First-principles data

According to HSE06+D3, the cadmium bromide CdBr (P6₃/mmc, #194) has a ΔEf of -0.6 eV per atom.
At the r2SCAN meta-GGA level, Li2CuVSe4 (P-42m) shows a ΔEf of -0.9 eV per atom.
At the r2SCAN meta-GGA level, SiSeS (I4̄2d, #122) shows a ΔEf of -0.6 eV per atom.
At the r2SCAN+U level, the barium chromium vanadium oxide BaCr₂VO₆ (C2/m, #12) shows a ΔEf of -2.6 eV per atom.
At the PBE0 level, Ba₅Si₈O₂₁ (C2/c, #15) shows a ΔEf of -3.1 eV per atom.
At the r2SCAN meta-GGA level, the cobalt boride Co₃B (Pnma, #62) shows a ΔEf of -0.1 eV per atom.
At the r2SCAN+rVV10 level, K2PrSbS4 (Cm) shows a ΔEf of -1.5 eV per atom.
At the r2SCAN meta-GGA level, Pt7Al3O6 (P-3m1) shows a ΔEf of -1.6 eV per atom.
At the r2SCAN+U level, the thallium manganese gold oxide TlMnAuO₅ (Pbam, #55) shows a ΔEf of -1.0 eV per atom.
According to r2SCAN meta-GGA, the platinum titanium oxide Pt₂TiO₆ (P4₂/mnm, #136) has a ΔEf of -1.5 eV per atom.
At the HSE06+D3 level, the cesium zinc indium arsenide CsZnInAs₂ (C2/m, #12) shows a ΔEf of -0.5 eV per atom.
At the r2SCAN+rVV10 level, the cesium rubidium tin phosphide CsRb₄SnP₃ (C2/m, #12) shows a ΔEf of -0.5 eV per atom.
According to r2SCAN meta-GGA, NaSiAsTe (Pca2₁, #29) has a ΔEf of -0.5 eV per atom.
At the r2SCAN meta-GGA level, HfTi₃OsIr₃Sb₄ (R3m, #160) shows a ΔEf of -0.8 eV per atom.
According to r2SCAN meta-GGA, Mg2Cu3Zn (P63/mmc) has a ΔEf of -0.2 eV per atom.
According to r2SCAN+rVV10, the strontium cadmium arsenide SrCd₂As₂ (P3̄m1, #164) has a ΔEf of -0.8 eV per atom.
According to r2SCAN+rVV10, the sodium yttrium tin telluride NaYSnTe₃ (C2/m, #12) has a ΔEf of -1.1 eV per atom.
According to r2SCAN meta-GGA, Sr7Al6HfO18 (R-3) has a ΔEf of -3.3 eV per atom.
At the r2SCAN meta-GGA level, ZrGeO4 (I41/a) shows a ΔEf of -2.8 eV per atom.
According to r2SCAN+rVV10, the cesium potassium tin oxide CsKSn₂O₃ (R3̄m, #166) has a ΔEf of -1.6 eV per atom.
According to r2SCAN+U, Li2VO3 (C2/m) has a ΔEf of -2.5 eV per atom.
At the r2SCAN+D4 level, Pt5AlTe2 (I4/mmm) shows a ΔEf of -0.5 eV per atom.
According to r2SCAN meta-GGA, the magnesium molybdenum oxide MgMoO₄ (P1̄, #2) has a ΔEf of -2.5 eV per atom. Measurements on MgMoO4 (C2/m) find a formation enthalpy of -1401.2 kJ/mol (298 K).
At the HSE06 hybrid DFT level, the ruthenium boride Ru₂B (Pnnm, #58) shows a ΔEf of 0.0 eV per atom.